Computed values

According to G₀W₀@r2SCAN (with r2SCAN's spin-orbit coupling added), Nb3TeBrCl6 (space group P3m1) has a minimum vertical band gap from one-shot GW with spin-orbit coupling of 1.67 eV and a calculated difference between the direct and fundamental band gaps (G0W0+SOC) of 0.00 eV. At the G₀W₀@r2SCAN (with r2SCAN's spin-orbit coupling added) level, α-silver vanadium trioxide shows a minimum vertical band gap from one-shot GW with spin-orbit coupling of 3.47 eV and a calculated difference between the direct and fundamental band gaps (G0W0+SOC) of 0.21 eV.